Within r2SCAN, Sc2FeCo2 intermetallic [Immm] is found to have a net spin moment of 0.00 μB/atom.
Within r2SCAN, the nickel palladium germanide Ni2PdGe2 [Immm] is found to have an average Bader charge of Ni of -0.02 e, an average Bader charge of Pd of -0.29 e and an average Bader charge of Ge of 0.16 e.